Computed values

Calculations on monoclinic LiCa₄MnOs₂O₁₂ [P2₁/c] with r2SCAN+U yield a net spin moment of 0.00 Bohr magnetons per atom.
With r2SCAN+U, we obtain for monoclinic CrBTeO₅ [P2₁/m] a heat of formation of -1.96 eV/atom.
Calculations on cubic NbOs [Pm3̄m] with DFT-r2SCAN yield a mass per unit volume of 14.71 g/cc, a decomposition energy (negative if stable) of 92 meV per atom, an energy of cohesion of 7.43 eV/atom and a DOS at the Fermi level of 1.03 per eV per atom.
Calculations on monoclinic CuMnO(SO₄) [C2/m] with DFT-r2SCAN yield a volume per atom of 12.9 Å^3/atom.